Si2 Ta1 in P6$_2$22, substrate-free layer, 1.13 nm thick, parallel to the (10$\bar{1}$1) plane, 29 atomic layers, both faces Si-terminated and cut 0.67 Å above the next Si layer by PBEsol on rescaled r2SCAN geometries => density of states at the Fermi level 0.476 states/(eV atom)
Os1 Si1 in Pm$\bar{3}$m, osmium atoms randomly occupying silicon lattice sites, 6.1 per 100 lattice sites, or 12% of the Si sites, begun with parallel moments by r2SCAN on PBEsol geometries (remark: this functional tends to overestimate metals' moments; relaxed without spin) => density of states at the Fermi level 0.27 states/(eV atom)
Al1 Ni1 in Pm$\bar{3}$m, zirconium atoms randomly occupying aluminum lattice sites, 2.8 per 100 lattice sites, or 6% of the Al sites by r2SCAN on PBEsol geometries => density of states at the Fermi level 0.38 states/(eV atom)
a-Co$_{35}$Mo$_{65}$, melt-quenched, begun with parallel moments by r2SCAN on PBEsol geometries (remark: this functional tends to overestimate metals' moments; a learned potential made the glass) => N(E$_F$) 0.93 states/(eV atom)